Calculated properties

rev-vdW-DF2 gives Cs2 F6 N1 Na1 (No. 225) (P = 9 GPa) a calculated minimum direct band gap of 2.939 eV.
DSH predicts that rhombohedral S (R-3) (at 2 GPa) has a calculated minimum direct band gap of 3.542 eV.
HSE06 predicts that K2 O1 (No. 62) has a calculated minimum direct band gap of 3.685 eV.
HSE06 predicts that Be1 Mg2 Se4 Sn1 (No. 12) has a calculated minimum direct band gap of 1.913 eV.
QSGW gives orthorhombic-II HfO₂ a calculated minimum direct band gap of 5.744 eV and a median optical excitation energy of 11.42 eV. Experiment gives HfO2 (phase not stated) a smallest direct gap of 5.9 eV.
TM gives Ag6 Ge2 O7 (No. 4) (remark: doubtful: the gap is so narrow that the bands may be crossed or inverted) a calculated minimum direct band gap of 0.205 eV.
HISS predicts that C₂H₄S₂ (No. 33) has a calculated minimum direct band gap of 3.787 eV.
HSE06+D3 predicts that F1 O1 P1 (No. 4) (+3.6% strain along [001], no Poisson relaxation) has a calculated minimum direct band gap of 5.675 eV and a direction-averaged hole mass mh (harmonic mean) of 1.281 m₀.